Computed values

Within optB88-vdW//rev-vdW-DF2, an adlayer of iPr-amd on Al/Cu-terminated η2-CuAl(001) (axes b < c < a) (1.48 nm² cell, iPr-amd: N,N'-diisopropylacetamidinate) (remark: not checked against measurements; at best metastable in rev-vdW-DF2; may be far too high, as forms that rebuild the surface were set aside) is found to have an adlayer energy of formation normalized per adsorbate, 2.7 adsorbates per nm², reference gases CH₄, NH₃ and H₂ of 6.17 eV. atomic N adlayer on Al-terminated Ni₂Al₃(101̄1) (1.21 nm² surface supercell) was studied in rev-vdW-DF2 (remark: not checked against measurements; lies above a mixture of thinner and denser layers in rev-vdW-DF2), where its average formation energy per adsorbate at a coverage of 6.6 nm⁻², relative to gas-phase N₂ equals -1.63 eV and its average formation energy per adsorbate at a coverage of 8.3 nm⁻², relative to gas-phase N₂ equals -1.50 eV. the Ir(100) surface with an ethylcyclopentadienyl adlayer (1.19 nm² surface supercell) was studied in RPBE//rev-vdW-DF2 (remark: not checked against measurements), where its ΔEf per adsorbate at 0.8 nm^-2 vs. CH₄(g) and H₂(g), mean equals 6.41 eV, its ΔEf per adsorbate at 1.7 nm^-2 vs. CH₄(g) and H₂(g), mean equals 6.62 eV, its ΔEf per adsorbate at 2.5 nm^-2 vs. CH₄(g) and H₂(g), mean equals 6.90 eV and its ΔEf per adsorbate at 3.4 nm^-2 vs. CH₄(g) and H₂(g), mean equals 7.41 eV. a MeCp adlayer on the Rh(100) surface (1.16 nm² surface supercell) was studied in RPBE//rev-vdW-DF2 (remark: not checked against measurements), where its ΔEf per adsorbate at 0.9 nm^-2 vs. CH₄(g) and H₂(g), mean equals 5.91 eV, its ΔEf per adsorbate at 1.7 nm^-2 vs. CH₄(g) and H₂(g), mean equals 6.01 eV, its ΔEf per adsorbate at 2.6 nm^-2 vs. CH₄(g) and H₂(g), mean equals 6.42 eV and its ΔEf per adsorbate at 3.4 nm^-2 vs. CH₄(g) and H₂(g), mean equals 6.93 eV. an adlayer of atomic C on Al-terminated D023-ZrAl₃(110) (1.47 nm² surface supercell) was studied in RPBE//rev-vdW-DF2 (remark: not checked against measurements; the surface itself rearranges; lies above a mixture of thinner and denser layers in rev-vdW-DF2), where its ΔEf per adsorbate at 4.1 nm^-2 vs. CH₄(g) and H₂(g), mean equals 2.58 eV and its ΔEf per adsorbate at 6.1 nm^-2 vs. CH₄(g) and H₂(g), mean equals 2.36 eV. Within optB88-vdW//rev-vdW-DF2, an adlayer of CH3O on Al/Cu-terminated θ-CuAl2(101) (1.41 nm² cell) (remark: not checked against measurements; lies above a mixture of thinner and denser layers in rev-vdW-DF2) is found to have an adlayer energy of formation normalized per adsorbate, 2.8 adsorbates per nm², reference gases CH₄, H₂O and H₂ of -0.30 eV. an adlayer of iPr-amd on Al-terminated NiAl(100) (1.49 nm² cell, iPr-amd: N,N'-diisopropylacetamidinate) was studied in r²SCAN+rVV10//rev-vdW-DF2 (remark: not checked against measurements), where its adlayer energy of formation normalized per adsorbate, 0.7 adsorbates per nm², reference gases CH₄, NH₃ and H₂ equals 4.70 eV, its adlayer energy of formation normalized per adsorbate, 1.3 adsorbates per nm², reference gases CH₄, NH₃ and H₂ equals 4.72 eV and its adlayer energy of formation normalized per adsorbate, 2.0 adsorbates per nm², reference gases CH₄, NH₃ and H₂ equals 5.05 eV.